CdHgTeSe in R3m, No. 160 by HSE06 => theoretical direct band gap 0.40 eV
Ta2Nd3N6 in I4/mmm, No. 139, nonmagnetic calculation by r²SCAN => bulk modulus B0 182 GPa